First-principles data

clean Ru(0001) surface, Ge atom (in GeH; bonded to H, and to 3 Ru of the surface) of reacted GeH4 (split into GeH (on Ru) and 3 × H (on Ru)), coverage 0.99 per nm² / RPBE ΔSCF on r2SCAN+rVV10 geometries (remark: not checked against measurements; a 3p hole stands in for the 3d one; other products may be lower) / core-level Ge 3d5/2 binding-energy shift (relative to Ge bonded to 4 H in gaseous GeH4, after adding the adsorbate-free surface's work function) -3.19 eV
bare Cu(111), Ge atom (in F3Ge; bonded to 3 F, and to Cu of the surface) of reacted GeF4 (split into F3Ge (on Cu) and F (on Cu)), coverage 1.14 per nm² / PBEsol ΔSCF on r2SCAN+rVV10 geometries (remark: not checked against measurements; a 3p hole stands in for the 3d one; other products may be lower) / core-level Ge 3d5/2 binding-energy shift (relative to Ge bonded to 4 F in gaseous GeF4, after adding the adsorbate-free surface's work function) -5.59 eV